amorphous oxide of In and Zn in the atomic ratio 1:2, O atom (bonded to 1 In and 3 Zn at 1.88 to 2.09 Å), quenched sample no. 2, free of defects by DFT (r2SCAN) (remark: such values missed their lab check; a learned potential made the glass) -> oxygen-17 quadrupolar coupling C_Q 2.32 MHz, EFG asymmetry parameter η 0.37
amorphous InGaZnO4 with a low mass density of 5.53 g cm⁻³, O atom (bonded to 1 In, 1 Ga and 1 Zn at 1.84 to 2.04 Å), quenched sample no. 7, free of defects by LAK on r2SCAN geometries (remark: such values missed their lab check; a learned potential made the glass) -> oxygen-17 quadrupolar coupling C_Q 5.20 MHz
non-crystalline In–Ga–Zn oxide with [In]:[Ga]:[Zn] = 4:1:1, O atom (bonded to 3 In at 2.04 to 2.11 Å), quenched sample no. 2, free of defects by DFT (r2SCAN) (remark: such values missed their lab check; a learned potential made the glass) -> oxygen-17 quadrupolar coupling C_Q 4.41 MHz, EFG asymmetry parameter η 0.61
amorphous oxide of In and Ga in the atomic ratio 3:1, O atom (bonded to 1 In and 2 Ga at 1.81 to 2.24 Å), quenched sample no. 2, free of defects by HSE06 on r2SCAN geometries (remark: such values missed their lab check; a learned potential made the glass) -> oxygen-17 quadrupolar coupling C_Q 5.86 MHz
amorphous In-Ga-Zn oxide (In:Ga:Zn = 4:2:3), O atom (bonded to 1 In, 1 Ga and 2 Zn at 1.88 to 2.18 Å), defect-free, quenched sample 5 by r2SCAN with semicore states (remark: such values missed their lab check; a learned potential made the glass) -> oxygen-17 quadrupolar coupling C_Q -2.83 MHz
non-crystalline In–Ga–Zn oxide with [In]:[Ga]:[Zn] = 2:1:2, O atom (bonded to 3 In; 3.44 Å from the defect) at interstitial H (charge +1; as a hydroxyl; nearest metals In at 2.5 Å, Zn at 2.7 Å, In at 2.8 Å, Ga at 2.9 Å and In at 3.1 Å) by HSE06 on r2SCAN geometries (remark: such values missed their lab check; a learned potential made the glass) -> oxygen-17 quadrupolar coupling C_Q 4.41 MHz
amorphous oxide of In and Ga in the atomic ratio 1:2, O atom (bonded to 1 In and 2 Ga at 1.84 to 2.07 Å), quenched sample no. 1, free of defects by HSE06 on r2SCAN geometries (remark: such values missed their lab check; a learned potential made the glass) -> oxygen-17 quadrupolar coupling C_Q 5.72 MHz
non-crystalline In–Ga–Zn oxide with [In]:[Ga]:[Zn] = 2:1:1, O atom (bonded to 2 In and 1 Ga; 2.97 Å from the defect) at an O vacancy holding one H (charge -1; as H on metal; the missing O was bonded to 1 In, 1 Ga and 1 Zn; nearest metals In at 2.2 Å, In at 2.6 Å, Ga at 3.3 Å, Zn at 3.6 Å and Ga at 3.8 Å) by HSE06 on r2SCAN geometries (remark: such values missed their lab check; a learned potential made the glass; it may ionize in a larger cell; metals trap two of the electrons, and in HSE06 such forms are almost never as stable as charge +1; includes a lasting rearrangement of the glass) -> oxygen-17 quadrupolar coupling C_Q 5.97 MHz
non-crystalline In–Ga–Zn oxide with [In]:[Ga]:[Zn] = 2:2:1, O atom (bonded to 2 In and 2 Ga at 1.91 to 2.26 Å), quenched sample no. 3, free of defects by r2SCAN with semicore states (remark: such values missed their lab check; a learned potential made the glass) -> oxygen-17 quadrupolar coupling C_Q -2.41 MHz
non-crystalline In–Ga–Zn oxide with [In]:[Ga]:[Zn] = 5:1:3, O atom (bonded to 2 In and 1 Zn; 2.92 Å from the defect) at an O vacancy holding two H (charge +2; as one H on metal and a hydroxyl; the missing O was bonded to 3 In and 1 Zn; nearest metals In at 2.1 Å, In at 2.1 Å, In at 2.6 Å, Zn at 2.7 Å and In at 3.6 Å) by LAK on r2SCAN geometries (remark: such values missed their lab check; a learned potential made the glass; includes a lasting rearrangement of the glass) -> oxygen-17 quadrupolar coupling C_Q 3.13 MHz
non-crystalline In–Ga–Zn oxide with [In]:[Ga]:[Zn] = 10:1:1, O atom (bonded to 3 In and 1 Zn at 2.08 to 2.21 Å), quenched sample no. 4, free of defects by r2SCAN with semicore states (remark: such values missed their lab check; a learned potential made the glass) -> oxygen-17 quadrupolar coupling C_Q 2.76 MHz
amorphous oxide of In and Zn in the atomic ratio 2:1, O atom (bonded to 4 In at 2.14 to 2.28 Å) (the 2nd highest in coupling of 3 such), quenched sample no. 1, free of defects by HSE06 on r2SCAN geometries (remark: such values missed their lab check; a learned potential made the glass) -> oxygen-17 quadrupolar coupling C_Q -1.56 MHz
non-crystalline In–Ga–Zn oxide with [In]:[Ga]:[Zn] = 1:1:2, O atom (bonded to 1 Ga and 3 Zn; 2.64 Å from the defect) at interstitial H (charge -1; as H on metal; nearest metals Ga at 1.7 Å, In at 1.9 Å, Zn at 2.7 Å, In at 3.1 Å and Zn at 3.2 Å) by DFT (r2SCAN) (remark: such values missed their lab check; a learned potential made the glass; usually not the lowest form at this charge) -> oxygen-17 quadrupolar coupling C_Q -1.74 MHz, EFG asymmetry parameter η 0.74
non-crystalline In–Ga–Zn oxide with [In]:[Ga]:[Zn] = 3:1:1, O atom (bonded to 4 In; 3.61 Å from the defect) at an O vacancy holding two H (charge +2; as one H on metal and a hydroxyl; the missing O was bonded to 2 In and 2 Zn; nearest metals In at 2.0 Å, Zn at 2.2 Å, In at 2.4 Å, Zn at 2.7 Å and Zn at 3.1 Å) by HSE06 on r2SCAN geometries (remark: such values missed their lab check; a learned potential made the glass) -> oxygen-17 quadrupolar coupling C_Q 2.36 MHz
amorphous oxide of In and Ga in the atomic ratio 1:1, O atom (bonded to 2 In and 1 Ga; 2.71 Å from the defect) at interstitial H (charge +1; as a hydroxyl; nearest metals In at 2.6 Å, Ga at 2.8 Å, In at 2.8 Å, Ga at 3.0 Å and Ga at 3.0 Å) by DFT (r2SCAN) (remark: such values missed their lab check; a learned potential made the glass) -> oxygen-17 quadrupolar coupling C_Q 4.14 MHz, EFG asymmetry parameter η 0.51
amorphous oxide of In and Ga in the atomic ratio 1:5, O atom (bonded to 3 Ga; 3.43 Å from the defect) at interstitial H (charge -1; as H on metal; nearest metals Ga at 1.6 Å, Ga at 2.6 Å, Ga at 3.1 Å, Ga at 3.2 Å and Ga at 3.3 Å) by HSE06 on r2SCAN geometries (remark: such values missed their lab check; a learned potential made the glass; usually not the lowest form at this charge) -> oxygen-17 quadrupolar coupling C_Q -5.63 MHz